First-principles data

mBEEF run on dinickel silicide (#62) finished: D(E) averaged from about 0.4 eV below to about 0.4 eV above E_F = 0.392 states/eV per atom
SevenNet-l3i5 (machine-learned potential) run on TaCo₄Al₃ (#139) finished: modulus of rigidity (Hill average) = 64.22 GPa, Young's modulus (Voigt–Reuss–Hill average) = 173.8 GPa, C11 = 302.5 GPa, C12 = 116.2 GPa, C13 = 172.2 GPa, C33 = 250.2 GPa